{"formula": "trigonal Pt₂SiS₆", "sg": "P-31m", "case": "temperature: 300", "xc": "r2SCAN+rVV10", "lattice thermal conductivity along c at 300 K by the Boltzmann equation in r2SCAN [W/(m K)]": 3.11}
{"formula": "orthorhombic bismuth(III) selenide", "sg": "Fddd", "case": "carriers: electrons", "xc": "HSE06", "electron mass in HSE06, in the lightest direction [mₑ]": 0.06, "electron mass in HSE06, in the heaviest direction [mₑ]": 0.76, "assured density-of-states mass of the electrons in HSE06 [mₑ]": 0.42, "complexity factor of the electrons in HSE06": 4.3, "assured complexity factor of the electrons in HSE06": 4.3, "least vertical distance from the electrons' band to the next, near its edge, in HSE06 [eV]": 0.00}
{"formula": "monoclinic Mg₂SnTa₂O₉(100)", "sg": "C2/c", "xc": "r2SCAN", "surface energy [J/m²]": 1.20}
{"formula": "hexagonal MoTc₆Ge", "sg": "P-6m2", "xc": "r2SCAN", "bulk modulus [GPa]": 290}
{"formula": "cubic TaIrGe", "sg": "F-43m", "xc": "HSE06", "volume [Å³ per atom]": 17.7}
{"formula": "triclinic Fe₂OsAl₂Si₃", "sg": "P-1", "case": "temperature: 300", "xc": "Boltzmann equation in PET-MAD, on a structure that the potential relaxed and DFT didn't", "share of the lattice thermal conductivity that is tunnelling between modes at 300 K by the Boltzmann equation in a learned potential [%]": 4.00, "share of the heat-carrying phonons' scattering that is by four-phonon collisions at 300 K by the Boltzmann equation in a learned potential [%]": 3.0, "free path beyond which half of the heat is carried at 300 K by the Boltzmann equation in a learned potential [nm]": 53.1, "lattice thermal conductivity along a at 300 K by the Boltzmann equation in a learned potential [W/(m K)]": 8.05, "lattice thermal conductivity along b at 300 K by the Boltzmann equation in a learned potential [W/(m K)]": 8.20, "lattice thermal conductivity along c at 300 K by the Boltzmann equation in a learned potential [W/(m K)]": 7.34}
{"formula": "cubic NbMnCo₂", "sg": "Fm-3m", "xc": "r2SCAN", "shear modulus [GPa]": 95, "Young's modulus [GPa]": 244}
{"formula": "triclinic Ba₉Si₁₂O₁₅(CN₂)₆N₈", "sg": "P1", "xc": "PBE0", "volume [Å³ per atom]": 15.6}
{"formula": "tetragonal V₅Ge₃", "sg": "I4/mcm", "xc": "PBEsol", "highest zone-centre line's slope with pressure [cm⁻¹ per GPa]": 3.54, "highest zone-centre line's Grüneisen parameter": 1.80, "highest Raman-active line's slope with pressure [cm⁻¹ per GPa]": 3.28, "least Grüneisen parameter of a zone-centre line above 50 cm⁻¹": 0.97, "bulk modulus under hydrostatic pressure [GPa]": 192, "highest vibration at Γ, without the longitudinal shift [cm⁻¹]": 377}
{"formula": "trigonal Ga₃Mo₄Se₁₀S", "sg": "P321", "xc": "r2SCAN+rVV10", "density [g/cm³]": 5.84, "energy above competing phases [meV/atom]": 9, "cohesive energy [eV/atom]": 4.25}
{"formula": "tetragonal Nb₅BeSi₂", "sg": "I4/mcm", "xc": "PBEsol", "volume [Å³ per atom]": 15.3}
{"formula": "monoclinic La₂BiV₂O₈(PO₄)", "sg": "C2/c", "xc": "r2SCAN", "computed band gap [eV]": 3.04}
{"formula": "rhombohedral Sr₃ScRhO₆", "sg": "R-3c", "xc": "r2SCAN", "density [g/cm³]": 5.64, "energy above competing phases [meV/atom]": -54, "cohesive energy [eV/atom]": 5.73}
{"formula": "tetragonal beryllium hydride", "sg": "P4₁2₁2", "xc": "r2SCAN", "lattice thermal conductivity in its best direction at 300 K by the Boltzmann equation in r2SCAN [W/(m K)]": 16.79}
{"formula": "orthorhombic HgBe₅I₁₂", "sg": "I222", "xc": "r2SCAN", "electronic permittivity by r2SCAN": 3.43}
{"formula": "monoclinic RbNi₂GaO₆", "sg": "C2/m", "xc": "r2SCAN+U", "net moment [μB per atom]": 0.00}